Computed values

α-cristobalite SiO$_2$(101) surface with 4.9 single silanol groups/nm², reaction Zn-O-H* + LaCp3 → Zn-O-La(C5H5)2* + CpH (next cycle's ligand exchange; following O-H* + ZnMe2 → O-ZnMe* + CH4 and then O-ZnMe* + H2O → O-Zn(OH)* + CH4; the grafted Zn is bonded to one O and one OH of the surface), 1.63 nm² surface cell by rev-vdW-DF2//r2SCAN+rVV10 (remark: r2SCAN+rVV10 missed its lab check on barriers; other bonds change too) → barrier height ΔE‡ referenced to the adsorbed reactant state 0.35 eV, E$_{TS}$ relative to the separated reactants -1.05 eV, reverse barrier from the adsorbed products 0.53 eV, maximum rise in energy from any state to a later one on the full reaction and desorption profile 0.70 eV